We ran r2SCAN on trigonal Ta₂TiV₂N₅ (P3m1, No. 156) and found that its ΔHf is -1.35 eV per atom.
When tetragonal MgVPd₂ (P4/mmm, No. 123) is calculated with WC (remark: doubtful), the average Fermi velocity is 3.461 10⁵ m/s.
When tetragonal LiAgCl₂ (P4̄m2, No. 115) is calculated with PET-MAD-S 1.6 (machine-learned potential), the elastic constant C44 is 4.39 GPa, the Poisson's ratio (Voigt–Reuss–Hill average) is 0.445, the longitudinal wave speed cL in a polycrystal is 3.266 km/s, the transverse wave speed cT in a polycrystalline solid is 1.025 km/s and the ΘD (elastic) is 121.5 K.
We ran SG4 on Y3Sc2GaN6 (Cmmm) and found that its volume is 12.7 Å³ per atom.
When Au2Cu3In (P-6m2) (on the lattice of Au2Ag3In) is calculated with r2SCAN, the nearest-neighbor distance averaged over all atoms is 2.672 angstrom and the average Cu-site bond length (12 nearest neighbors) is 2.802 angstrom.
We ran SOGGA on orthorhombic Y₃Cu₂ (Cmmm, No. 65) and found that its DOS within ~0.2 eV of EF is 1.008 states/eV per atom.
We ran MS0 on Sr2IrCuC (P4/mmm) and found that its calculated VBM–CBM gap is 0.00 eV.
We ran LDA on monoclinic TaNb₂Se₆H₃ (Cm, No. 8) and found that its direction-averaged hole mass mh (harmonic mean) is 1.048 m_0.
We ran PBEsol on zinc-blende BeS (F-43m) (+2% biaxial strain in the (110) plane, other dimensions held) and found that its energy relative to the unstrained structure is 7.694 meV atom⁻¹ and its direction-averaged in-plane stress σip (positive for tension) is 4.514 GPa.
When monoclinic ordered InGaS₂.₅Se₀.₅ (C2, No. 5) is calculated with r2SCAN, the lowest q = 0 optical phonon frequency ν_opt (minus sign if imaginary) is 58.75 1/cm.
We ran HSE06 on tetragonal ordered Ir₂NiAl₀.₅In₂.₅ (I4/mmm, No. 139) and found that its lowest q = 0 optical phonon frequency ν_opt (minus sign if imaginary) is 69.23 1/cm.
We ran r2SCAN on NiCd3O4 (Pmmm) and found that its density ρ is 7.902 g/cm³, its nearest-neighbor distance averaged over all atoms is 2.233 angstrom, its unit-cell parameter a is 3.227 angstrom, its lattice parameter b is 4.585 angstrom, its unit-cell edge length c is 6.533 angstrom and its average Ni-site bond length (6 nearest neighbors) is 2.207 angstrom.
We ran PBEsol on rhombohedral Hf₅GeN₈ (R3̄m, No. 166) and found that its direction-averaged hole mass mh (harmonic mean) is 0.604 m_0, its VRH shear modulus G is 80.95 GPa, its Young's modulus (Voigt–Reuss–Hill average) is 215.8 GPa, its ω_max(Γ) of the simulation cell is 819.4 1/cm, its mixing enthalpy with respect to Fd3̄m Ge₃N₄ and Fd3̄m Hf₃N₄ is 105.6 meV atom⁻¹ and its Poisson's ratio (Voigt–Reuss–Hill average) is 0.333.
We ran LDA on trigonal SrMgAg₂In₂ (P3̄m1, No. 164) and found that its DOS within ~0.2 eV of EF is 0.422 states/eV per atom.
When monoclinic BaCaBiTaO₆ (Cm, No. 8) is calculated with r2SCAN, the direction-averaged hole mass mh (harmonic mean) is 0.617 m_0.
When rhombohedral ordered Cd₀.₄Zn₀.₆S₀.₂Se₀.₈ (R3m, No. 160) (-1.5% biaxial strain in the (11-20) plane) is calculated with Stillinger-Weber (force field) (remark: without LO-TO splitting), the maximum zone-center phonon frequency (no LO-TO splitting) is 430 1/cm.